Computed values

crystal & symmetry & system & method & theoretical E$_g$ [eV] \\
\hline
MgRh$_2$NiC & P4/mmm & biaxially strained by -2.4% in the (110) plane, cell otherwise fixed & HISS & 0.00 \\
Cs2PbBr4 & C2/m & - & r2SCAN+rVV10 & 3.20 \\